Within r²SCAN+rVV10, AgMg2InTe4 in I-42m is found to have a r2SCAN Boltzmann-transport lattice thermal conductivity κl along the best-conducting direction at 300 K of 2.53 W m-1 K-1 and a κL enhancement of the isotopically pure crystal over natural abundance at 300 K in r2SCAN with van der Waals interactions of 1.2 %.
Within r²SCAN, the (31-2) surface of Fe2Pd5 in C2/c is found to have a surface energy σ of 1.66 J/m².